DFT results

We ran rVV10 on a sheet of monoclinic W2Mo3S6Se4 in Cm (2 layers) and found that its electron affinity is 4.2 eV.
We ran DFT (LDA) on a sheet of rhombohedral CoI3 in R-3 (1 layer) and found that its electron affinity is 4.8 eV.
We ran MS1 on tetragonal CsSrCl3 (100) (15.5 Å film) and found that its electron affinity is 1.6 eV.
We ran DFT (LDA) on orthorhombic CdZn2Te3 (100) in Cmc21 (6.6 Å film) and found that its electron affinity is 3.7 eV.